First-principles data

Within r2SCAN+rVV10, C4H7AsO2S2 (space group Fdd2) is found to have a nearest neighbours (H–O) of 0.98 Å, a nearest neighbours (C–H) of 1.09 Å, a nearest neighbours (C–O) of 1.42 Å, a nearest neighbours (C–S) of 1.82 Å and a nearest neighbours (As–O) of 1.83 Å.
Within r²SCAN, Sc4Ir3Pd (space group P4/mmm) is found to have a colour CIELAB (L*) of 77, a colour CIELAB (a*) of 4, a colour CIELAB (b*) of 23 and a colour CIELAB (C*) of 23.
Within r2SCAN+rVV10, C17H16ClNO2 (space group P-1) is found to have a volume of 10 Å³ per atom.
C17H14ClNO2 (space group P-1) was studied in r2SCAN+rVV10, where its electron density of states mass equals 4.1 m_e, its effective density of conduction states at 300 K equals 2e+20 per cm³, its distance to the next conduction band equals 0.10 eV, its hole mass equals 31 m_e, its hole density of states mass equals 9.3 m_e and its effective density of valence states at 300 K equals 7.1e+20 per cm³.
The 99Ru Mössbauer spectrum of NbRuGe (niobium ruthenium germanide) (space group Ima2) was studied in r²SCAN, where its mean isomer shift against Ru metal equals -0.34 mm/s.
Cu2HfSe3 (space group C2/m) was studied in r²SCAN, where its elastic constant (C46) equals 1.3 GPa.
YAuO (space group P4/nmm) was studied in r²SCAN, where its mean Bader charge (Y) equals 2.12 e, its mean Bader charge (Au) equals -0.70 e and its mean Bader charge (O) equals -1.42 e.
BaSr2Cr2O8 (barium strontium chromium oxide) (space group C2) was studied in r2SCAN+U, where its effective density of valence states at 300 K equals 3.2e+20 per cm³, its distance to the next valence band of its spin equals 0.10 eV and its distance to the valence top of the other spin equals 2.35 eV.
intermetallic La3Ag3Au (space group Imm2) was studied in r²SCAN, where its plasma frequency equals 2.96 eV, its rms Fermi velocity equals 3.30 ×10⁵ m/s, its resistivity times mean free path equals 20.5 ×10⁻¹⁶ Ω m², its lowest plasma frequency equals 2.73 eV, its highest plasma frequency equals 3.36 eV and its resistivity times mean free path along best axis equals 16.6 ×10⁻¹⁶ Ω m².
Within r²SCAN, intermetallic SrIr6In12 (space group R-3m) is found to have an absorption of a small sphere in water (400 to 700 nm) of 18 μm²/μm³ and an absorption of a small sphere in water (700 to 1350 nm) of 6.7 μm²/μm³.
Within r²SCAN, BiRe2O6 (bismuth rhenium oxide) (space group C2/c) is found to have an interband ε2 (3 eV) of 4.1 and an interband ε2 (5 eV) of 5.2.
ScRu6As4 (space group P-6m2) was studied in r²SCAN, where its bulk modulus equals 222 GPa.